Q: What does r²SCAN give for the recoil ejection of Mo from the surface of S/Mo(110) at a coverage of 3.6 atoms/nm² (outward kick perpendicular to the surface on the Mo atom (10 Mo-Mo plus 1 Mo-S surface bonds, 1.68 Å below the top atom), 0.84 nm² supercell at 0 K)?
A: The mean d_Mo-Mo to the surface prior to the kick is 2.87 angstrom, the pre-recoil Mo–S bond distance between the kicked species and the surface is 2.77 angstrom, the Bader partial charge on the recoil molybdenum atom before it is kicked is 0.13 e, the mean Bader charge ⟨q_Mo⟩ of its bonding partners before the recoil is 0.11 e and the mean Bader charge ⟨q_S⟩ of its bonding partners before the recoil is -0.83 e.